Calculated properties

formula & symmetry & method & result \\
\hline
As2BaCa2O8 & R-3m, #166 & HSE & magnetic moment per atom 0.00 μB/atom \\
Al4Cr2O12Zn3 & C2/m, #12 & r2SCAN+U & cell volume per atom 9.7 Å³ per atom \\
CdFe2Sc6(100) & Immm, #71 & r²SCAN & surface energy per unit area 1.24 J/m² \\
CuHf2Si4(171) & Cmcm, #63 & r²SCAN & electron work function 4.45 eV \\